compound & symmetry & method & magnetic moment per atom [μB per atom] \\
\hline
tetragonal La4 O4 Se1 Te1 & P4/mmm, #123 & r2SCAN meta-GGA & 0.00 \\
HfGa & Cmcm & r2SCAN meta-GGA & 0.00 \\
Pa3BrO8 & C2/m & r2SCAN+rVV10 & 0.00 \\
Sc7Ni3Zn2 & C2/m & r2SCAN meta-GGA & 0.00 \\
trigonal ordered W$_{0.5}$Mo$_{0.5}$O$_3$ & P3, #143 & r2SCAN+U & 0.00 \\
orthorhombic Ag1 As2 Li1 Se2 Sr4 & Pmmn, #59 & HSE06 hybrid DFT & 0.00 \\
triclinic Ba1 Ca2 O6 & P$\bar{1}$, #2 & r2SCAN meta-GGA & 0.00 \\
monoclinic ordered In$_{0.5}$Al$_{0.5}$N & Cm, #8 & r2SCAN+rVV10 & 0.00 \\
NaMg2Hf3 & P-6m2 & r2SCAN+rVV10 & 0.00 \\
monoclinic Bi7 Gd1 In8 S24 & Cm, #8 & HSEsol & 0.17 \\
FeWO4 & Cmmm & r2SCAN+U & 0.00 \\
hexagonal Ba4 O5 Ra1 & P6$_3$/mmc, #194 & r2SCAN+rVV10 & 0.00 \\